Calculated properties

Within v2-sregTM, a neutral Mg-on-Y antisite in Mg$_{3}$Y$_{3}$IrPt$_{2}$ in P31m, no. 157 (27-atom supercell) is found to have a density of electronic states g(E) within roughly 0.4 eV on either side of the Fermi level of 0.606 states/eV per atom.
Within HSEsol, the (110) surface plane of SrCuGe in I4$_{1}$md, no. 109 (film thickness 4.6 Å) is found to have a computed energy gap of 0.00 eV.
Within r²SCAN+SOC, Li on the Zn site in Zr$_{3}$IrRhAuZn$_{3}$ in P3, no. 143 (substitution level 1/9) (remark: doubtful: it includes the strain energy of another functional's geometry) is found to have a ΔE$_{sub}$ of 0.50 eV.
Within GGA-PBEsol, the (010) surface of Mn2Rh3Si in Cmmm (18.9 Å film) is found to have a mean nearest-neighbour (NN) spacing of 2.511 Å, a separation of the film's two opposite outermost atomic planes of 17.03 Å and a smallest interatomic separation of 2.438 Å.
In on the Ir site in IrNi$_{7}$ in Fm$\bar{3}$m, no. 225 (substitution level 1/4) was studied in r²SCAN, where its unit-cell parameter a equals 7.121 Å, its average bond length at the dopant site (12 nearest neighbors) equals 2.562 Å and its ΔV$_{atom}$/V$_{atom}$ equals 1.384 %.
The (11$\bar{2}$0) surface plane of Ru$_{5}$Pt in P$\bar{6}$m2, no. 187 (film thickness 5.4 Å) was studied in GGA-PBEsol, where its specific surface energy equals 3.48 J/m2.
Cs2SnBrClI2 in C2/m was studied in B1WC (remark: doubtful: it includes the strain energy of another functional's geometry), where its mixing energy relative to Cs$_{2}$SnCl$_{2}$I$_{2}$ and Cs$_{2}$SnBr$_{2}$I$_{2}$ in the I4/mmm structure equals 1.513 meV per atom.
The (100) surface plane of Cu$_{2}$NiAsS$_{4}$ in I$\bar{4}$2m, no. 121 (film thickness 13.0 Å) was studied in r²SCAN, where its mean nearest-neighbour (NN) spacing equals 2.214 Å, its separation of the film's two opposite outermost atomic planes equals 13.10 Å and its smallest interatomic separation equals 2.149 Å.
A slab cut parallel to the (110) plane of MnAu$_{2}$Zn (~9 Å thick) was studied in PBEsol+DMFT, where its largest paramagnetic-state d-shell local moment at long times equals 3.859 μ_B and its largest instantaneous d-electron local moment equals 3.928 μ_B.
Within GGA-PBEsol, the (11$\bar{2}$0) surface plane of Y$_{2}$RhZn$_{6}$ in P$\bar{3}$m1, no. 164 (film thickness 5.6 Å) is found to have a specific surface energy of 1.39 J/m2.
BaGa$_{2}$Al$_{4}$ in Cmmm, no. 65 was studied in HSE (remark: doubtful), where its density of electronic states g(E) within roughly 0.2 eV on either side of the Fermi level equals 0.263 states/eV per atom.
Within GGA-PBEsol, YbPt$_{2}$B in P6$_{2}$22, no. 180 is found to have a density of electronic states g(E) within roughly 0.4 eV on either side of the Fermi level of 3.998 states/eV per atom.